Simulation summary

α-quartz SiO$_2$(0001) hydroxylated with 9.7 geminal silanols per square nanometre, reaction O-H* + AlMe3 → O-AlMe2* + CH4 (first ligand exchange), lateral cell area of 1.44 nm² / transition-state theory on ωB97M-V//r2SCAN+rVV10 (remark: r2SCAN+rVV10 missed its lab check on barriers) / log10 of the rate of crossing the barrier in s⁻¹ (from the gas at 1 Torr, per free site, 100 °C) 1.9 / log10 of the rate of crossing the barrier in s⁻¹ (from the gas at 1 Torr, per free site, 200 °C) 1.2 / log10 of the rate of crossing the barrier in s⁻¹ (from the gas at 1 Torr, per free site, 300 °C) 0.8 / log10 of the rate of crossing the barrier in s⁻¹ (from the gas at 1 Torr, per free site, 400 °C) 0.6 / log10 of the rate constant of crossing the barrier in s⁻¹ (from the adsorbed state, 100 °C) 2.9 / log10 of the rate constant of crossing the barrier in s⁻¹ (from the adsorbed state, 200 °C) 4.9